Calculated properties

amorphous In-Ga-Zn oxide (In:Ga:Zn = 3:1:2), In atom (neighbours O at 2.13, 2.18, 2.19 and 2.41 Å; H at 1.77 Å; nearest metal Zn at 3.23 Å; 1.77 Å from the defect) at an O vacancy holding one H (charge -1; as H on metal; the missing O was bonded to 2 In and 1 Ga; nearest metals In at 2.0 Å, In at 2.3 Å, Ga at 2.4 Å, Ga at 3.0 Å and Zn at 3.5 Å)
functional: HSE06 on r2SCAN geometries
remark: such values missed their lab check, which had only other elements; a learned potential made the glass; metals trap two of the electrons, and in HSE06 such forms are almost never as stable as charge +1; the sign means little, as η is near 1
quadrupole coupling constant C_Q of ¹¹⁵In: 215 MHz
electric-field-gradient (EFG) asymmetry η: 0.95

amorphous Ga-Zn oxide (Ga:Zn = 1:1), O atom (neighbours Ga at 1.82 Å (which has 3 O), Ga at 1.86 Å (4 O), Zn at 2.00 Å (4 O); 2.88 Å from the defect) at an O vacancy holding one H (charge 0; as H on metal; the missing O was bonded to 1 Ga and 2 Zn; nearest metals Zn at 1.5 Å, Zn at 2.1 Å, Ga at 2.7 Å, Ga at 3.0 Å and Ga at 3.4 Å)
functional: HSE06 on r2SCAN geometries
remark: a learned potential made the glass; this form is never the stable one in HSE06
l = 0 component of the spin population in the atom's PAW augmentation sphere: 0.006 electrons
p contribution to the atom's net spin in its projector augmented-wave (PAW) sphere: 0.077 electrons